Calculated properties

Ta2WMo2 (space group Fmm2) by HSE06 hybrid DFT (remark: doubtful: it includes the strain energy of another functional's geometry) -> formation energy from the elements -0.1 eV atom⁻¹
LaYGeSe (space group R3m) by r2SCAN meta-GGA -> formation energy from the elements -1.6 eV atom⁻¹
BaRh2In (space group P63/mmc), (10-10) surface, 8.0 Å film by HISS (remark: doubtful: it includes the strain energy of another functional's geometry) -> surface energy σ 1.1 J/m2
lutetium scandium carbide (Lu$_3$ScC$_3$) (space group Cc) by HSE06 hybrid DFT -> computed E$_{gap}$ 1.2 eV
Cs2AsBr5 (space group I4mm) by GW (G0W0@r2SCAN) -> computed largest gap near E$_F$ 4.503 eV, computed HOMO-LUMO energy gap ΔE$_{HL}$ 4.503 eV
Ag-Cu compound Ag$_2$Cu$_7$ (space group C2/m), neutral Cu vacancy (V$_\text{Cu}$) (next to 4 Ag and 7 Cu), 27-atom cell, Ag-rich by GGA-PBEsol -> E$_f$ 1.0 eV
monoclinic LiBaBO<sub>3</sub> (space group P2<sub>1</sub>/c), substitutional Zn on the B site, 12.5% Zn by BEEF-vdW -> total spin moment per cell 1 Bohr magnetons, maximum spin magnetic moment on a single atom 0.296 Bohr magnetons
In$_4$SbTe$_3$ (100) surface (space group I4/mmm), 6.1 Å film by HSE06 hybrid DFT -> computed E$_{gap}$ 0.0 eV
NbMo2RuN4 (space group P3m1) by optB88-vdW -> DOS within ~0.4 eV of E$_F$ 0.491 states/eV per atom
In$_6$Ga$_2$As$_7$Sb (space group Cm), Ge incorporated on the In sublattice (Ge$_\text{In}$) (site 2 of 6), 1 in 18 by HSE06 hybrid DFT (remark: doubtful: it includes the strain energy of another functional's geometry) -> ΔE$_{sub}$ 1.4 eV
W$_3$MoSSe$_7$ (space group Pm), neutral Se vacancy (V$_\text{Se}$) (site 6 of 7), 24-atom cell by DD-PBE0 -> computed largest gap near E$_F$ 0.543 eV, computed HOMO-LUMO energy gap ΔE$_{HL}$ 0.543 eV
NiAs-type MgTe (space group P63/mmc), Sr substituting for Mg, 1 in 24 by LAK (remark: doubtful: it includes the strain energy of another functional's geometry) -> ΔE$_{sub}$ -1.5 eV